{"formula": "TiO2(101) [I4_1/amd]/K2S3(100) heterojunction", "xc": "r²SCAN+rVV10 with HSE06 band edges", "VBO (TiO2 − K2S3) [eV]": -2.84, "CBO (TiO2 − K2S3) [eV]": -1.61}
{"formula": "KZnF3(110)/Sr2In2O5(100) heterojunction", "xc": "r²SCAN+rVV10 with HSE06 band edges", "VBO (KZnF3 − Sr2In2O5) [eV]": -2.92, "CBO (KZnF3 − Sr2In2O5) [eV]": 1.16}
{"formula": "PbF2(111)/InAs(111)A heterojunction, coincidence cell 3", "xc": "r²SCAN+rVV10 with HSE06 band edges", "VBO (PbF2 − InAs) [eV]": -3.35, "CBO (PbF2 − InAs) [eV]": 1.79}
{"formula": "Sr2Nb2O7(010)/Bi2O2Se(103) heterojunction", "xc": "r²SCAN+rVV10 with HSE06 band edges", "VBO (Sr2Nb2O7 − Bi2O2Se) [eV]": -2.22, "CBO (Sr2Nb2O7 − Bi2O2Se) [eV]": 0.884}
{"formula": "ZnGa2O4(111)/SrCO3(001) heterojunction", "xc": "r²SCAN+rVV10 with HSE06 band edges", "VBO (ZnGa2O4 − SrCO3) [eV]": 0.988, "CBO (ZnGa2O4 − SrCO3) [eV]": -0.995}
{"formula": "KMgF3(100)/CaS(100) heterojunction", "xc": "r²SCAN+rVV10 with HSE06 band edges", "VBO (KMgF3 − CaS) [eV]": -4.34, "CBO (KMgF3 − CaS) [eV]": 2.06}
{"formula": "Na2Te(110)/InGaZnO4(11-20) heterojunction", "xc": "r²SCAN+rVV10 with HSE06 band edges", "VBO (Na2Te − InGaZnO4) [eV]": 1.35, "CBO (Na2Te − InGaZnO4) [eV]": 1.08}
{"formula": "Fm-3m SrF2(110) on Pnma Ca2GeO4(100), fit 2", "xc": "r²SCAN+rVV10 with HSE06 band edges", "VBO (SrF2 − Ca2GeO4) [eV]": -3.03, "CBO (SrF2 − Ca2GeO4) [eV]": 0.589}
{"formula": "RbF(100)/Bi2O2Se(112) heterojunction", "xc": "r²SCAN+rVV10 with HSE06 band edges", "VBO (RbF − Bi2O2Se) [eV]": -3.53, "CBO (RbF − Bi2O2Se) [eV]": 3.26}
{"formula": "P31c Ge3N4(10-10) on Fd-3m Ge(110)", "xc": "r²SCAN+rVV10 with HSE06 band edges", "VBO (Ge3N4 − Ge) [eV]": -1.38, "CBO (Ge3N4 − Ge) [eV]": 1.77}
{"formula": "monoclinic Ga2O3(100)/AlInN2(010) [wurtzite (10-10)] heterojunction", "xc": "r²SCAN+rVV10 with HSE06 band edges", "VBO (Ga2O3 − AlInN2) [eV]": -1.76, "CBO (Ga2O3 − AlInN2) [eV]": -0.105}
{"formula": "KCl(110)/RbLaSe2(10-14) heterojunction", "xc": "r²SCAN+rVV10 with HSE06 band edges", "VBO (KCl − RbLaSe2) [eV]": -2.40, "CBO (KCl − RbLaSe2) [eV]": 1.32}
{"formula": "SrF2(111)/CaCrO4(100) heterojunction", "xc": "r²SCAN+rVV10 with HSE06 band edges", "VBO (SrF2 − CaCrO4) [eV]": -1.18, "CBO (SrF2 − CaCrO4) [eV]": 4.33}
{"formula": "MgO(100)/rhombohedral GeTe(11-20) heterojunction", "xc": "r²SCAN+rVV10 with HSE06 band edges", "VBO (MgO − GeTe) [eV]": -1.57, "CBO (MgO − GeTe) [eV]": 4.41}
{"formula": "BaSnF6(01-12)/cubic CdS(110) heterojunction", "xc": "r²SCAN+rVV10 with HSE06 band edges", "VBO (BaSnF6 − CdS) [eV]": -4.07, "CBO (BaSnF6 − CdS) [eV]": 1.57}
{"formula": "cubic ZnS(100)/GdScO3(100) heterojunction, coincidence cell 2", "xc": "r²SCAN+rVV10 with HSE06 band edges", "remark": "4f levels left out", "VBO (ZnS − GdScO3) [eV]": 1.80, "CBO (ZnS − GdScO3) [eV]": -1.08}
{"formula": "BaSe(100)/HfS2(0001) heterojunction", "xc": "r²SCAN+rVV10 with HSE06 band edges", "VBO (BaSe − HfS2) [eV]": 1.54, "CBO (BaSe − HfS2) [eV]": 2.36}
{"formula": "AlP(100)/BaNb2O6(021) heterojunction", "xc": "r²SCAN+rVV10 with HSE06 band edges", "VBO (AlP − BaNb2O6) [eV]": 3.08, "CBO (AlP − BaNb2O6) [eV]": 1.01}
{"formula": "BaO(100)/As2Te3(001) heterojunction, coincidence cell 2", "xc": "r²SCAN+rVV10 with HSE06 band edges", "VBO (BaO − As2Te3) [eV]": -1.03, "CBO (BaO − As2Te3) [eV]": 1.53}
{"formula": "GaP(100)/CaZnF4(001) heterojunction", "xc": "r²SCAN+rVV10 with HSE06 band edges", "VBO (GaP − CaZnF4) [eV]": 6.50, "CBO (GaP − CaZnF4) [eV]": 0.885}
{"formula": "RbF(100)/Ba3V2O8(01-12) heterojunction", "xc": "r²SCAN+rVV10 with HSE06 band edges", "VBO (RbF − Ba3V2O8) [eV]": -1.25, "CBO (RbF − Ba3V2O8) [eV]": 1.15}
{"formula": "YOF(01-12)/SrTiN2(001) heterojunction, coincidence cell 2", "xc": "r²SCAN+rVV10 with HSE06 band edges", "VBO (YOF − SrTiN2) [eV]": -3.93, "CBO (YOF − SrTiN2) [eV]": 0.815}
{"formula": "NaF(100)/Ca4Sb2O(001) heterojunction", "xc": "r²SCAN+rVV10 with HSE06 band edges", "VBO (NaF − Ca4Sb2O) [eV]": -5.75, "CBO (NaF − Ca4Sb2O) [eV]": 1.73}
{"formula": "P42/ncm AuI(001) on F-43m GaAs(110)", "xc": "r²SCAN+rVV10 with HSE06 band edges", "VBO (AuI − GaAs) [eV]": -0.0586, "CBO (AuI − GaAs) [eV]": 0.737}
{"formula": "YOF(0001)/PbTi3O7(001) heterojunction", "xc": "r²SCAN+rVV10 with HSE06 band edges", "VBO (YOF − PbTi3O7) [eV]": -0.794, "CBO (YOF − PbTi3O7) [eV]": 2.58}
{"formula": "SnTe(100)/K2MgH4(001) heterojunction", "xc": "r²SCAN+rVV10 with HSE06 band edges", "VBO (SnTe − K2MgH4) [eV]": 1.07, "CBO (SnTe − K2MgH4) [eV]": -3.28}
{"formula": "P-6m2 GaSe(0001) on I4/mmm Bi2O2Se(101)", "xc": "r²SCAN+rVV10 with HSE06 band edges", "VBO (GaSe − Bi2O2Se) [eV]": -0.596, "CBO (GaSe − Bi2O2Se) [eV]": 0.236}
{"formula": "BaO2(001)/Si(100) heterojunction", "xc": "r²SCAN+rVV10 with HSE06 band edges", "VBO (BaO2 − Si) [eV]": -3.62, "CBO (BaO2 − Si) [eV]": -0.882}
{"formula": "KBr(100)/Ag2ZnSiS4(010) heterojunction", "xc": "r²SCAN+rVV10 with HSE06 band edges", "VBO (KBr − Ag2ZnSiS4) [eV]": -1.15, "CBO (KBr − Ag2ZnSiS4) [eV]": 1.39}
{"formula": "CdCl2(0001)/hexagonal MoTe2(0001) heterojunction", "xc": "r²SCAN+rVV10 with HSE06 band edges", "VBO (CdCl2 − MoTe2) [eV]": -3.66, "CBO (CdCl2 − MoTe2) [eV]": -0.00437}
{"formula": "SiC2N4(110)/TiS3(10-1) heterojunction", "xc": "r²SCAN+rVV10 with HSE06 band edges", "VBO (SiC2N4 − TiS3) [eV]": -1.64, "CBO (SiC2N4 − TiS3) [eV]": 2.84}
{"formula": "TiO2(110) [P4_2/mnm]/MgF2(110) heterojunction", "xc": "r²SCAN+rVV10 with HSE06 band edges", "VBO (TiO2 − MgF2) [eV]": 2.92, "CBO (TiO2 − MgF2) [eV]": -3.33}